DFT results

With PET-OMAD-S (machine-learned potential), we obtain for Al2AsSb (P3m1) (biaxially strained by -1% in the (0001) plane) an energy relative to the unstrained cell of 1.917 meV/atom and a mean in-plane stress, positive in tension of -1.219 GPa. With PET-MAD-S 1.6 (machine-learned potential), we obtain for Cu2GaInSe4 (I-4) (biaxially strained by -1% in the (001) plane) an energy relative to the unstrained cell of 0.908 meV/atom and a mean in-plane stress, positive in tension of -0.631 GPa. Calculations on CuRbTe (P4/nmm) ((001)-plane biaxial strain: +1%, cell clamped out of plane) with PBE yield an energy relative to the unstrained cell of 0.879 meV/atom and a mean in-plane stress, positive in tension of 0.520 GPa. With PBEsol, we obtain for Al2As2GaP (P3m1) (-0.5% [0001] uniaxial strain) an energy relative to the unstrained cell of 0.246 meV/atom and a uniaxial stress, positive in tension of -0.667 GPa. With PET-OMat-S (machine-learned potential), we obtain for C2Ge4PbSi5 (Cm) ((001)-plane biaxial strain: +1.5%, cell clamped out of plane) an energy relative to the unstrained cell of 5.001 meV/atom and a mean in-plane stress, positive in tension of 2.731 GPa. With PET-OMat-S+D3(BJ) (machine-learned potential), we obtain for Al2GaInN4 (P3m1) (biaxially strained by +2% in the (0001) plane) an energy relative to the unstrained cell of 10.39 meV/atom and a mean in-plane stress, positive in tension of 6.718 GPa. Calculations on rhombohedral LaAlO3 (R-3c) (+3% biaxial strain in the (11-20) plane) with PET-OMat-S (machine-learned potential) yield an energy relative to the unstrained cell of 21.38 meV/atom and a mean in-plane stress, positive in tension of 10.03 GPa. With MACE-MPA-0 (machine-learned potential), we obtain for BaCaF4 (P4/mmm) (+3% biaxial strain in the (001) plane, other dimensions held) an energy relative to the unstrained cell of 12.93 meV/atom and a mean in-plane stress, positive in tension of 3.736 GPa.